DFT results

Crystal & Case & Functional & Remark & Activation energy of the vacancy hop relative to Nb's own (barrier difference less binding) [eV] \\
\hline
Au on Nb's site in amorphous Ni60Nb40 & mean over sites & RPBE on r2SCAN geometries & the same calculation in r2SCAN missed its lab check; a learned potential made the glass; only 2 sites gave a value; sites were chosen for an easy hop of the host's atom & 0.06 \\